Calculated properties

Crystal	Space group	Functional	Volume [Å³ per atom]
Cl6PoTl2	P21/c	r²SCAN+rVV10	29.1
C3PTi4	P63/mmc	DFT-r2SCAN	11.3
CN2Ti8	C2/m	DFT-r2SCAN	13.6
AlCo2Hf2Pt2Zn	P-4m2	DFT-r2SCAN	15.2
RbAuI2Br	C2/m	r²SCAN+rVV10	36.9
Hf4RhAu	P4/mmm	DFT-r2SCAN	19.5
C16H15ClN2OS	P-1	r²SCAN+rVV10	10.2
ClCs2Te	Cmcm	r²SCAN+rVV10	48.2
Pd5Te2 (palladium telluride)	C2/c	DFT-r2SCAN	18.0
Hg2Cr2TiS6	C2/m	r²SCAN+rVV10	21.1
intermetallic V2Fe	P-3m1	DFT-r2SCAN	12.8
intermetallic CrNi6Pt2	C2/m	DFT-r2SCAN	12.0